DFT results

formula	case	method	remark	solute segregation energy to the lowest-energy site from a substitutional site in bulk Ru (negative if bound) [eV]
hcp-Ru STGB (11$\bar{2}$2)[1$\bar{1}$00] with Cu solute	one segregated atom for every 0.95 nm² of boundary	r2SCAN meta-GGA	this method missed its lab check	-0.25